Simulation summary

Formula  Symmetry  System  Method  Remark  Result
NbSnS$_2$  P6$_3$/mmc, hexagonal  N incorporated on the S sublattice, site fraction 1/16  DFT (PBEsol)  doubtful  D(E) averaged from about 0.4 eV below to about 0.4 eV above E$_F$ 0.363 states/eV per atom
Cu$_3$ZnO$_4$  Pmmm, orthorhombic  -  DFT-LDA  -  D(E) averaged from about 0.4 eV below to about 0.4 eV above E$_F$ 0.653 states/eV per atom
Ti$_2$CdPb  I4/mmm, tetragonal  neutral Ti-on-Cd antisite defect, 32-atom supercell  DFT (r2SCAN)  -  D(E) averaged from about 0.4 eV below to about 0.4 eV above E$_F$ 0.898 states/eV per atom
SnGe$_2$  P3m1, trigonal  neutral Sn vacancy (site 2 of 2), 24-atom supercell  DFT (r2SCAN)  -  D(E) averaged from about 0.4 eV below to about 0.4 eV above E$_F$ 0.219 states/eV per atom
InAlAsSb  R3m  neutral In-on-As antisite, 28-atom cell  revTPSS  -  D(E) averaged from about 0.4 eV below to about 0.4 eV above E$_F$ 0.427 states/eV per atom
HfC  I4/mmm  under +1% of biaxial strain in the (001) plane  LAK  -  D(E) averaged from about 0.4 eV below to about 0.4 eV above E$_F$ 0.116 states/eV per atom
CuAl$_4$  Immm, orthorhombic  neutral Cu vacancy, 35-atom supercell  optB88-vdW  -  D(E) averaged from about 0.4 eV below to about 0.4 eV above E$_F$ 0.401 states/eV per atom
Ir$_2$P (diiridium phosphide)  Fm$\bar{3}$m, cubic  Mn incorporated on the Ir sublattice, site fraction 1/16  DFT (PBE)  -  D(E) averaged from about 0.4 eV below to about 0.4 eV above E$_F$ 0.329 states/eV per atom; degree of spin polarisation around E$_F$ -9.08 %; net magnetic moment of the simulation cell (spin only) 3.337 μB; max. atomic spin moment m$_s$ 2.927 μB
ullmannite-type PdSbSe  -  -  r2SCAN+rVV10  -  D(E) averaged from about 0.4 eV below to about 0.4 eV above E$_F$ 0.383 states/eV per atom
ordered Hf$_{0.5}$Ti$_{0.5}$Si$_2$  C2/m, monoclinic  Al incorporated on the Si sublattice (next to 3 Hf, 4 Si and 1 Ti), dopant: Al, 6.25%  DFT (PBE)  -  D(E) averaged from about 0.4 eV below to about 0.4 eV above E$_F$ 0.256 states/eV per atom
MnP-type nickel germanide  -  (0 1 0) surface, 3.5 Å thick film  DFT (r2SCAN)  -  D(E) averaged from about 0.4 eV below to about 0.4 eV above E$_F$ 0.630 states/eV per atom
Ba$_4$Bi$_3$  I$\bar{4}$3d, cubic  Sb incorporated on the Bi sublattice, site fraction 1/12  DFT (PBEsol)  doubtful  D(E) averaged from about 0.4 eV below to about 0.4 eV above E$_F$ 0.610 states/eV per atom
CrAlB$_3$  Cm, monoclinic  -  DFT (r2SCAN)  -  D(E) averaged from about 0.4 eV below to about 0.4 eV above E$_F$ 0.220 states/eV per atom
ZrTi2N3  C2/m  Bi substituting for Ti, 1 in 10  RPBE  -  D(E) averaged from about 0.4 eV below to about 0.4 eV above E$_F$ 0.402 states/eV per atom
Ga$_2$CO  P3m1, trigonal  neutral C vacancy, 36-atom supercell  MS2  -  D(E) averaged from about 0.4 eV below to about 0.4 eV above E$_F$ 0.033 states/eV per atom
FeNiB$_2$  P2$_1$/m, monoclinic  neutral Fe vacancy, 32-atom supercell  DFT (PBEsol)  -  D(E) averaged from about 0.4 eV below to about 0.4 eV above E$_F$ 0.460 states/eV per atom
SiC (silicon carbide)  Pm, monoclinic  N incorporated on the C sublattice (site 2 of 6), site fraction 1/12  GFN1-xTB (tight binding)  -  D(E) averaged from about 0.4 eV below to about 0.4 eV above E$_F$ 0.054 states/eV per atom
W$_2$MoSi$_6$  C2/m, monoclinic  neutral W vacancy, 27-atom supercell  DFT-LDA  -  D(E) averaged from about 0.4 eV below to about 0.4 eV above E$_F$ 0.150 states/eV per atom
NbWCo$_4$  F$\bar{4}$3m, cubic  -  DFT (PBEsol)  -  D(E) averaged from about 0.4 eV below to about 0.4 eV above E$_F$ 1.573 states/eV per atom; degree of spin polarisation around E$_F$ -4.14 %; max. atomic spin moment m$_s$ 0.167 μB
orthorhombic palladium disulfide  -  Br incorporated on the S sublattice, site fraction 1/16  DFT-LDA  -  D(E) averaged from about 0.4 eV below to about 0.4 eV above E$_F$ 0.287 states/eV per atom
ZrVC$_2$  P4/mmm, tetragonal  neutral C vacancy (next to 4 V and 2 Zr), 32-atom supercell at +1.5% (001) epitaxial strain  DFT (PBE)  -  D(E) averaged from about 0.4 eV below to about 0.4 eV above E$_F$ 0.394 states/eV per atom
PtPdTe$_2$Se$_2$  Pm, monoclinic  -  DFT (PBE)  -  D(E) averaged from about 0.4 eV below to about 0.4 eV above E$_F$ 0.379 states/eV per atom
TaNiSi  F$\bar{4}$3m, cubic  neutral Si vacancy, 24-atom supercell  revPBE  -  D(E) averaged from about 0.4 eV below to about 0.4 eV above E$_F$ 0.461 states/eV per atom
ZrWAl$_6$  C2/m, monoclinic  +1% (001) epitaxial strain, {101} in tetragonal indexing  DFT (PBEsol)  -  D(E) averaged from about 0.4 eV below to about 0.4 eV above E$_F$ 0.327 states/eV per atom